Calculated properties

Crystal & Symmetry & Functional & Remark & Result \\
\hline
Co2Pt3Cu & P4/mmm & r2SCAN & - & mean Co Bader volume 9.9 Å^3; mean Pt Bader volume 16.8 Å^3; mean Cu Bader volume 10.3 Å^3 \\
Na2TlRhO4 & P2/m & r2SCAN & - & atomic volume 12 Å^3/atom \\
WPd3 & Pmmn & r2SCAN & - & perceptual lightness L* 82; CIE 1976 a* coordinate 0.00; b* -2; chroma C* 2 \\
Ir1 O3 Yb1 & Cmcm & r2SCAN & - & Yb-projected spin moment magnitude from a calculation with spin-orbit coupling 0.62 Bohr magnetons; Ir-projected spin moment magnitude from a calculation with spin-orbit coupling 0.11 Bohr magnetons; total spin magnetic moment with spin-orbit coupling 0.85 μB per formula unit \\
Bi1 Ca1 Zr1 & I4/mmm & r2SCAN+rVV10 & - & unscreened Drude plasma energy 3.20 eV; minimum principal-axis bare plasma energy ħω_p,min 1.63 eV; lowest plasmon energy 14.27 eV; opaque-surface solar absorptance α$_{sol}$ 57 %; T$_{vis}$ of a 10 nm film 46 %; spectral width of the hyperbolic regime 0.03 eV \\
TaZn7 & Fm-3m & r2SCAN & metallic, and in good metals electrons carry most of the heat & K/G 2.82; longitudinal wave velocity 4.29 km/s; transverse acoustic velocity 2.11 km/s; mean sound velocity v$_m$ 2.37 km/s; Debye temperature 287 K; minimum lattice thermal conductivity κ$_{min}$ 0.79 W m⁻¹ K⁻¹ \\
Ba1 Gd2 S4 & Pnma & r2SCAN+rVV10 & - & m$_e$*[010] 0.35 m_0; effective electron mass in the c direction 0.71 m_0; a-axis electron effective mass 1.1 m_0 \\
C14H8Fe2N2O8Se2 & P21 & r2SCAN+rVV10 & - & atomic volume 12 Å^3/atom \\
Fe2Ni3Pd4 & C2/m & r2SCAN & - & μ$_{0M}$ 0.99 T; spin polarization at the Fermi level -70 % \\
B1 Cu2 H2 Li1 O10 P2 & C2/c & r2SCAN+U & - & total magnetic moment per atom 0.1 μB per atom \\
B4 Hf1 Zr1 & Pmmm & r2SCAN & - & ε″ (interband, 0.5 eV) 18; ε″ (interband, 0.75 eV) 23; ε″ (interband, 1 eV) 26; ε″ (interband, 1.25 eV) 27; ε″ (interband, 1.5 eV) 26; ε″ (interband, 2 eV) 21 \\
Ca3Hg & Pnma & r2SCAN & - & elastic constant C$_{44}$ 11.7 GPa; elastic constant C$_{55}$ 14.9 GPa; elastic constant C$_{66}$ 17.9 GPa \\
Br5 Ca2 Cs3 I2 & I4/mmm & r2SCAN shifted to the HSE06 gap + SOC & - & long-wavelength index of refraction 1.75; electronic dielectric constant 3.07; real refractive index (589 nm) 1.79; long-wavelength birefringence 0.015; birefringence at 589 nm 0.018; Abbe number (ν$_d$) 31 \\
molybdic anhydride-II & P2$_1$/m & r2SCAN+rVV10 & - & valence-band density-of-states effective mass 5.6 m_0; effective density of states for holes at T = 300 K 3.3e+20 per cm³; VB1–VB2 splitting 0.00 eV \\
Ni1 Pd1 Te6 & R$\bar{3}$ & r2SCAN+rVV10 & - & worst-axis ρ$_{0λ}$ 22.4 ×10⁻¹⁶ Ω m² \\
Pt5 Si2 Y1 & Immm & r2SCAN & - & average Bader charge of Y 1.89 e; average Bader charge of Pt -0.95 e; average Bader charge of Si 1.43 e \\